copper indium ditelluride (No. 123) by r2SCAN meta-GGA (remark: doubtful: it includes the strain energy of another functional's geometry) → structural energy difference relative to the P3m1 form 203.9 meV atom⁻¹
SrAg4P2 (No. 166) by DFT-LDA → density of states within about 0.2 eV of the Fermi energy 0.131 states/eV per atom
tungstic oxide (No. 63), +3% shear, axes [001] and [100] by DFT (PBE) (remark: without LO-TO splitting) → highest optical phonon frequency at Γ 968 cm^-1
In7Cu2Ag2Au (No. 3), biaxial ε_∥ = -2%, (001) plane by DFT (PBEsol) (remark: doubtful) → elastic strain energy 5.662 meV atom⁻¹
γ-cuprous bromide (No. 216) by DFT (PBE) → effective mass of electrons 0.13 m_0; vs lab value: electron mass 0.28 m_e (from exciton shifts and reduced mass 0.23, exciton band shift ratio)
Ta2MoHg (Fm-3m) by DFT-LDA → wavenumber of the lowest-lying optical phonon at the Brillouin zone centre (negative if imaginary) 117.5 cm^-1
AlCoNb2S2 (No. 6), uniaxial strain ∥ [100]: -0.5% by DFT (PBE) → density of states within about 0.2 eV of the Fermi energy 0.382 states/eV per atom, elastic strain energy 0.299 meV atom⁻¹, uniaxial tensile stress (negative in compression) -1.183 GPa
HfCo2Si2 (No. 139), biaxial ε_∥ = +2.4%, (001) plane by DFT (PBEsol) → lattice parameter a 3.778 Å, c lattice constant 9.328 Å, volumetric mass density 8.795 g cm⁻³, mean nearest-neighbour distance 2.363 Å, min. Hf–1NN distance 2.909 Å, longest center-to-vertex distance in the Hf coordination polyhedron 3.001 Å
hexagonal GST-124 by optB88-vdW → atomic volume 32.0 A^3/atom
In3ScO6 (No. 146) by rVV10 → calculated energy band gap 2.11 eV
ε-SnCu3 (No. 59), (001)-plane biaxial strain: +1.5%, cell clamped out of plane by DFT-LDA → density of states within about 0.2 eV of the Fermi energy 0.261 states/eV per atom, elastic strain energy 5.324 meV atom⁻¹, ⟨σ_∥⟩ (tension positive) 4.464 GPa
NbZrPb2O6 (No. 225) by SevenNet-l3i5 (machine-learned potential) → atomic volume 14.4 A^3/atom
tungsten diphosphide (No. 139) by r2SCAN meta-GGA → density of states within about 0.2 eV of the Fermi energy 0.529 states/eV per atom, mean Fermi velocity ⟨v_F⟩ 7.123 10⁵ m/s
CoAuRuAl (Pmmm), at 9 GPa by DFT (PBE) → net magnetization 0.57 μB per atom
Ni3CoSi2 (No. 26), +3% shear, axes [100] and [010] by DFT (PBEsol) → density of states within about 0.4 eV of the Fermi energy 0.529 states/eV per atom, elastic strain energy 2.716 meV atom⁻¹, shear stress 2.721 GPa
Co3Pt2Ni3 (P-4m2) by SevenNet-l3i5 (machine-learned potential) → bulk modulus K 226 GPa
SnSiGe2O8 (No. 2) by HSE06@PBE → calculated energy band gap 3.78 eV
Co3Hf3Ge2Si (No. 189) by PW91 → density of states within about 0.2 eV of the Fermi energy 0.670 states/eV per atom, spin polarization near E_F 3.31 %, maximum local spin moment 0.193 μ_B
GeSiN2O (P21) by r2SCAN meta-GGA → formation energy from the elements -1.24 eV per atom
MoSeTe (No. 160) by DFT-LDA → harmonic mean of the directional hole effective masses 1.060 m_0
K2S2O4ClF (Pm), -3% uniaxial strain along [100], other dimensions held by DFT (PBEsol) (remark: doubtful) → effective mass of electrons 0.41 m_0
GaNi2As (No. 31), ε = +2% along [010], all other strain components zero by DFT (PBE) → mean nearest-neighbour distance 2.383 Å, min. Ni–1NN distance 2.342 Å, longest center-to-vertex distance in the Ni coordination polyhedron 3.018 Å
NbWMo2Se8 (P-6m2), -0.75% uniaxial strain along [1-100] by r2SCAN+rVV10 → calculated energy band gap 0.00 eV
H2MnFeO4 (Pmc21), -1.5% uniaxial strain along [010], other dimensions held by r2SCAN meta-GGA → density of states within about 0.4 eV of the Fermi energy 0.226 states/eV per atom, spin polarization near E_F -100 %, maximum local spin moment 3.987 μ_B, elastic strain energy 1.413 meV atom⁻¹, uniaxial tensile stress (negative in compression) -2.767 GPa